Computed values

Ti substituting for Al at the Σ3 (111)[1-10] symmetric tilt grain boundary in CsCl-type NiAl, 1.76 solute atoms per nm² / RPBE (remark: not checked against measurements) / segregation energy relative to the equivalent site in bulk NiAl (negative if bound), most stable site -0.29 eV